{"formula": "rhombohedral LuGaS2", "sg": "R3m, no. 160", "xc": "hybrid DFT (HSE06)", "calculated bandgap energy [eV]": 1.72}
{"formula": "orthorhombic Li2MgCl4", "sg": "Pmn21, no. 31", "xc": "DFT (PBEsol)", "calculated bandgap energy [eV]": 5.46}